diamond cubic Si [Fd-3m], Pt on Si's site next to interstitial O, net spin 1 μB at charge +1 and 0 μB at charge 0; DFT-HSE06 (remark: such values missed their lab check); E(q = +1, Req of q = 0) − E(q = +1, Req of q = +1): 0.11 eV; HR factor, q = +1, starting at the q = 0 geometry: 6.1; 1D effective phonon energy ħΩ, charge +1, +1/0 CCD: 18 meV; E(q = 0, Req of q = +1) − E(q = 0, Req of q = 0): 0.13 eV; HR factor, q = 0, starting at the q = +1 geometry: 6.8; 1D effective phonon energy ħΩ, charge 0, +1/0 CCD: 19 meV